First-principles data

[r2SCAN+rVV10] Sc5ZrN4(11-2) surface [P2/m, No. 10]: workfunction = 2.66 eV
[r2SCAN meta-GGA] Ti4NbOs(10-1) surface [C2/m, No. 12]: workfunction = 3.46 eV